| Crystal | Case | Functional | Remark | Transition-state energy relative to the gas-phase reactant [eV] |
|---|---|---|---|---|
| reaction Ir(MeCp)(cod)* → Ir(MeCp)* + cod* on Ir(211) precovered with 7.7 CO per nm² | 1.82 nm² cell, cod: 1,5-cyclooctadiene | RPBE//rev-vdW-DF2 | a lower path may have been missed; DFT didn't follow the whole path | 5.10 |
| (CH3)3CNH2(a) → CH3C(CH2)(CH3)NH2(a) + H(a) on Ru(0001) precovered with 1.3 hexafluoroacetylacetonato ligands/nm² | 1.59 nm² cell, hfac: hexafluoroacetylacetonate | optB88-vdW//rev-vdW-DF2 | the same calculation in rev-vdW-DF2 missed its lab check on clean surfaces' barriers; any barrier to entering the layer is left out | -1.54 |
| CH3CH2I(ad) → CH2CH2I(ad) + H(ad) on EtCp/Mo(110) (EtCp precoverage 2.3 × 10¹⁴ cm⁻²) | A = 1.75 nm² | RPBE//rev-vdW-DF2 | the path may rise further; any barrier to entering the layer is left out; only an estimate, as no saddle converged; a reactant or product has no intact minimum; further bonds break past the saddle | 1.06 |